* monoclinic Mg2Zn3S4Te (#8), neutral Mg vacancy (V_Mg) (3-fold site), 30-atom host supercell, chemical potentials taken from the elemental phases: MACE-MPA-0+D3(BJ) (machine-learned potential) defect formation energy 3.9 eV
* CdZn3Se2Te2 (R3m), neutral Te-on-Cd antisite, 32-atom cell, from the pure elements: WC (remark: doubtful: it includes the strain energy of another functional's geometry) defect formation energy 2.6 eV